Q: What does DFT (r2SCAN) give for Hf2NbFe8Al in R3m?
A: The first-neighbor distance r(Fe–Fe) is 2.43 Å, the nearest-neighbour Hf–Fe distance is 2.81 Å, the nearest-neighbour Nb–Fe distance is 2.82 Å and the nearest-neighbour Fe–Al distance is 2.85 Å.